Relaxed structures from a DFT study of BOC(CH3)(CHC(CH3)(O)) adsorbed on Ir(100)

They can include metastable forms and reference structures, such as a clean host or a free molecule. Learned potentials proposed many of the starting structures, and made any amorphous part.

A slab (BC5H7Ir80O2), relaxed in rev-vdW-DF2 with the first 48 atoms held:
95
Lattice="10.9144 0 0 0 10.9144 0 0 0 25" pbc="T T F"
Ir 0 0 6
Ir 2.729 0 6
Ir 5.457 0 6
Ir 8.186 0 6
Ir 0 2.729 6
Ir 2.729 2.729 6
Ir 5.457 2.729 6
Ir 8.186 2.729 6
Ir 0 5.457 6
Ir 2.729 5.457 6
Ir 5.457 5.457 6
Ir 8.186 5.457 6
Ir 0 8.186 6
Ir 2.729 8.186 6
Ir 5.457 8.186 6
Ir 8.186 8.186 6
Ir 1.364 1.364 7.929
Ir 4.093 1.364 7.929
Ir 6.822 1.364 7.929
Ir 9.55 1.364 7.929
Ir 1.364 4.093 7.929
Ir 4.093 4.093 7.929
Ir 6.822 4.093 7.929
Ir 9.55 4.093 7.929
Ir 1.364 6.822 7.929
Ir 4.093 6.822 7.929
Ir 6.822 6.822 7.929
Ir 9.55 6.822 7.929
Ir 1.364 9.55 7.929
Ir 4.093 9.55 7.929
Ir 6.822 9.55 7.929
Ir 9.55 9.55 7.929
Ir 0 0 9.859
Ir 2.729 0 9.859
Ir 5.457 0 9.859
Ir 8.186 0 9.859
Ir 0 2.729 9.859
Ir 2.729 2.729 9.859
Ir 5.457 2.729 9.859
Ir 8.186 2.729 9.859
Ir 0 5.457 9.859
Ir 2.729 5.457 9.859
Ir 5.457 5.457 9.859
Ir 8.186 5.457 9.859
Ir 0 8.186 9.859
Ir 2.729 8.186 9.859
Ir 5.457 8.186 9.859
Ir 8.186 8.186 9.859
Ir 1.367 1.362 11.812
Ir 4.103 1.37 11.797
Ir 6.831 1.357 11.838
Ir 9.548 1.369 11.816
Ir 1.367 4.102 11.807
Ir 4.101 4.107 11.809
Ir 6.843 4.069 11.848
Ir 9.533 4.079 11.839
Ir 1.374 6.829 11.816
Ir 4.092 6.824 11.82
Ir 6.81 6.816 11.812
Ir 9.541 6.806 11.793
Ir 4.087 9.543 11.821
Ir 9.548 9.543 11.825
Ir 1.358 9.553 11.792
Ir 6.826 9.553 11.83
Ir 5.434 -0.001 13.633
Ir 2.745 2.735 13.626
Ir 5.429 2.73 13.64
Ir 0.046 2.762 13.614
Ir 0.001 5.471 13.629
Ir 2.731 5.461 13.639
Ir 5.456 5.459 13.639
Ir 8.188 5.481 13.645
Ir 5.452 8.183 13.642
Ir 8.182 8.157 13.627
Ir 0.039 0.046 13.744
Ir 8.206 2.731 13.74
Ir 0.001 8.17 13.655
Ir 2.696 8.217 13.713
Ir 2.738 10.912 13.657
Ir 8.164 10.888 13.716
B 1.33 9.525 14.875
O 8.553 2.077 15.638
C 8.389 0.728 15.744
C 9.551 10.731 15.719
C 0.067 0.123 15.856
H 9.306 9.696 15.978
O 0.897 9.895 16.161
H 6.326 0.842 16.356
H 1.59 1.537 16.392
H 10.837 2.212 16.403
C 0.536 1.327 16.623
C 7.254 0.342 16.672
H 7.091 10.171 16.686
H 7.502 0.684 17.692
H 0.455 1.099 17.701

A slab (BC5H7Ir80O2), relaxed in rev-vdW-DF2 with the first 48 atoms held:
95
Lattice="10.9144 0 0 0 10.9144 0 0 0 25" pbc="T T F"
Ir 0 0 6
Ir 2.729 0 6
Ir 5.457 0 6
Ir 8.186 0 6
Ir 0 2.729 6
Ir 2.729 2.729 6
Ir 5.457 2.729 6
Ir 8.186 2.729 6
Ir 0 5.457 6
Ir 2.729 5.457 6
Ir 5.457 5.457 6
Ir 8.186 5.457 6
Ir 0 8.186 6
Ir 2.729 8.186 6
Ir 5.457 8.186 6
Ir 8.186 8.186 6
Ir 1.364 1.364 7.929
Ir 4.093 1.364 7.929
Ir 6.822 1.364 7.929
Ir 9.55 1.364 7.929
Ir 1.364 4.093 7.929
Ir 4.093 4.093 7.929
Ir 6.822 4.093 7.929
Ir 9.55 4.093 7.929
Ir 1.364 6.822 7.929
Ir 4.093 6.822 7.929
Ir 6.822 6.822 7.929
Ir 9.55 6.822 7.929
Ir 1.364 9.55 7.929
Ir 4.093 9.55 7.929
Ir 6.822 9.55 7.929
Ir 9.55 9.55 7.929
Ir 0 0 9.859
Ir 2.729 0 9.859
Ir 5.457 0 9.859
Ir 8.186 0 9.859
Ir 0 2.729 9.859
Ir 2.729 2.729 9.859
Ir 5.457 2.729 9.859
Ir 8.186 2.729 9.859
Ir 0 5.457 9.859
Ir 2.729 5.457 9.859
Ir 5.457 5.457 9.859
Ir 8.186 5.457 9.859
Ir 0 8.186 9.859
Ir 2.729 8.186 9.859
Ir 5.457 8.186 9.859
Ir 8.186 8.186 9.859
Ir 1.362 1.356 11.812
Ir 4.097 1.371 11.793
Ir 6.816 1.37 11.828
Ir 9.53 1.384 11.846
Ir 1.36 4.103 11.798
Ir 4.095 4.1 11.84
Ir 6.824 4.086 11.819
Ir 9.554 4.092 11.82
Ir 1.366 6.832 11.809
Ir 4.096 6.816 11.827
Ir 6.818 6.808 11.822
Ir 9.543 6.811 11.82
Ir 1.359 9.545 11.812
Ir 4.084 9.545 11.813
Ir 6.827 9.538 11.793
Ir 9.561 9.556 11.807
Ir 0.003 -0.001 13.64
Ir 0.013 2.737 13.634
Ir 0.024 5.463 13.631
Ir 2.717 5.458 13.638
Ir 0.003 8.19 13.636
Ir 2.729 8.184 13.638
Ir 5.458 8.185 13.634
Ir 8.189 8.211 13.629
Ir 5.449 10.866 13.641
Ir 8.184 10.891 13.633
Ir 2.742 0.013 13.699
Ir 2.707 2.722 13.654
Ir 8.189 2.708 13.69
Ir 5.497 5.444 13.717
Ir 8.227 5.533 13.678
Ir 5.441 2.62 13.8
B 3.99 1.317 14.887
O 7.736 4.328 15.318
C 6.439 4.79 15.61
C 5.383 3.776 15.743
C 5.563 2.354 15.945
H 4.402 4.17 16.025
O 4.364 1.619 16.203
H 6.871 0.7 16.347
H 7.146 6.688 16.37
H 7.655 2.303 16.519
C 6.726 1.742 16.668
C 6.464 5.878 16.665
H 5.46 6.298 16.814
H 6.815 5.445 17.618
H 6.473 1.737 17.743

A slab (BC5H7Ir80O2), relaxed in rev-vdW-DF2 with the first 48 atoms held:
95
Lattice="10.9144 0 0 0 10.9144 0 0 0 25" pbc="T T F"
Ir 0 0 6
Ir 2.729 0 6
Ir 5.457 0 6
Ir 8.186 0 6
Ir 0 2.729 6
Ir 2.729 2.729 6
Ir 5.457 2.729 6
Ir 8.186 2.729 6
Ir 0 5.457 6
Ir 2.729 5.457 6
Ir 5.457 5.457 6
Ir 8.186 5.457 6
Ir 0 8.186 6
Ir 2.729 8.186 6
Ir 5.457 8.186 6
Ir 8.186 8.186 6
Ir 1.364 1.364 7.929
Ir 4.093 1.364 7.929
Ir 6.822 1.364 7.929
Ir 9.55 1.364 7.929
Ir 1.364 4.093 7.929
Ir 4.093 4.093 7.929
Ir 6.822 4.093 7.929
Ir 9.55 4.093 7.929
Ir 1.364 6.822 7.929
Ir 4.093 6.822 7.929
Ir 6.822 6.822 7.929
Ir 9.55 6.822 7.929
Ir 1.364 9.55 7.929
Ir 4.093 9.55 7.929
Ir 6.822 9.55 7.929
Ir 9.55 9.55 7.929
Ir 0 0 9.859
Ir 2.729 0 9.859
Ir 5.457 0 9.859
Ir 8.186 0 9.859
Ir 0 2.729 9.859
Ir 2.729 2.729 9.859
Ir 5.457 2.729 9.859
Ir 8.186 2.729 9.859
Ir 0 5.457 9.859
Ir 2.729 5.457 9.859
Ir 5.457 5.457 9.859
Ir 8.186 5.457 9.859
Ir 0 8.186 9.859
Ir 2.729 8.186 9.859
Ir 5.457 8.186 9.859
Ir 8.186 8.186 9.859
Ir 1.357 1.359 11.814
Ir 4.087 1.358 11.82
Ir 6.824 1.369 11.823
Ir 1.363 4.098 11.806
Ir 4.091 4.096 11.822
Ir 6.82 4.102 11.822
Ir 9.537 4.077 11.834
Ir 1.369 6.829 11.813
Ir 4.074 6.817 11.793
Ir 6.818 6.829 11.803
Ir 9.574 6.804 11.782
Ir 1.365 9.551 11.823
Ir 4.094 9.552 11.832
Ir 6.818 9.567 11.813
Ir 9.548 9.557 11.828
Ir 9.532 1.371 11.854
Ir 2.716 0.001 13.644
Ir 0.029 2.734 13.642
Ir 2.718 2.731 13.636
Ir 0.004 5.463 13.633
Ir 2.73 5.461 13.635
Ir 5.45 5.483 13.629
Ir 8.198 5.5 13.623
Ir 2.733 8.183 13.638
Ir 10.91 8.18 13.631
Ir 0.006 10.912 13.648
Ir 5.47 0.038 13.741
Ir 5.447 2.739 13.66
Ir 8.215 2.762 13.703
Ir 5.455 8.185 13.677
Ir 8.196 8.175 13.656
Ir 8.173 10.897 13.77
B 6.818 9.25 14.888
C 6.252 2.405 15.647
O 7.534 2.893 15.577
C 6.171 0.901 15.661
C 7.453 0.121 15.855
O 7.034 9.683 16.169
H 5.371 0.544 16.33
H 5.45 4.211 16.519
H 8.938 1.504 16.64
H 4.389 2.78 16.692
C 5.432 3.127 16.698
C 8.514 0.519 16.851
H 9.309 10.676 16.851
H 5.87 2.928 17.693
H 8.054 0.532 17.857

A slab (BC5H7Ir80O2), relaxed in rev-vdW-DF2 with the first 48 atoms held:
95
Lattice="10.9144 0 0 0 10.9144 0 0 0 25" pbc="T T F"
Ir 0 0 6
Ir 2.729 0 6
Ir 5.457 0 6
Ir 8.186 0 6
Ir 0 2.729 6
Ir 2.729 2.729 6
Ir 5.457 2.729 6
Ir 8.186 2.729 6
Ir 0 5.457 6
Ir 2.729 5.457 6
Ir 5.457 5.457 6
Ir 8.186 5.457 6
Ir 0 8.186 6
Ir 2.729 8.186 6
Ir 5.457 8.186 6
Ir 8.186 8.186 6
Ir 1.364 1.364 7.929
Ir 4.093 1.364 7.929
Ir 6.822 1.364 7.929
Ir 9.55 1.364 7.929
Ir 1.364 4.093 7.929
Ir 4.093 4.093 7.929
Ir 6.822 4.093 7.929
Ir 9.55 4.093 7.929
Ir 1.364 6.822 7.929
Ir 4.093 6.822 7.929
Ir 6.822 6.822 7.929
Ir 9.55 6.822 7.929
Ir 1.364 9.55 7.929
Ir 4.093 9.55 7.929
Ir 6.822 9.55 7.929
Ir 9.55 9.55 7.929
Ir 0 0 9.859
Ir 2.729 0 9.859
Ir 5.457 0 9.859
Ir 8.186 0 9.859
Ir 0 2.729 9.859
Ir 2.729 2.729 9.859
Ir 5.457 2.729 9.859
Ir 8.186 2.729 9.859
Ir 0 5.457 9.859
Ir 2.729 5.457 9.859
Ir 5.457 5.457 9.859
Ir 8.186 5.457 9.859
Ir 0 8.186 9.859
Ir 2.729 8.186 9.859
Ir 5.457 8.186 9.859
Ir 8.186 8.186 9.859
Ir 1.357 1.369 11.808
Ir 4.092 1.37 11.824
Ir 6.82 1.37 11.829
Ir 1.364 4.099 11.82
Ir 4.081 4.091 11.805
Ir 6.818 4.099 11.814
Ir 9.564 4.075 11.801
Ir 1.371 6.817 11.82
Ir 4.099 6.827 11.831
Ir 6.815 6.823 11.79
Ir 9.555 6.816 11.805
Ir 1.363 9.546 11.817
Ir 6.824 9.546 11.816
Ir 4.086 9.554 11.813
Ir 9.546 9.579 11.829
Ir 9.527 1.347 11.857
Ir 0.027 0.001 13.649
Ir 2.721 0.004 13.636
Ir 0.002 2.731 13.64
Ir 2.728 2.73 13.638
Ir 5.451 2.752 13.635
Ir 8.186 2.76 13.642
Ir 2.734 5.456 13.641
Ir 10.908 5.456 13.636
Ir 8.219 8.138 13.642
Ir 0 8.183 13.63
Ir 2.723 8.187 13.637
Ir 5.462 5.459 13.688
Ir 8.179 5.455 13.678
Ir 5.456 10.911 13.662
Ir 8.183 10.897 13.731
Ir 5.468 8.203 13.783
B 6.827 6.798 14.768
C 6.135 10.473 15.643
O 7.515 10.532 15.612
C 5.586 9.008 15.738
H 4.555 9.091 16.131
O 6.883 7.06 16.237
H 5.894 1.567 16.394
H 4.47 0.522 16.663
C 5.568 0.548 16.652
C 6.343 8.138 16.661
H 5.95 0.319 17.663
C 6.584 8.487 18.08
H 7.381 9.255 18.095
H 5.694 8.933 18.542
H 6.927 7.614 18.646
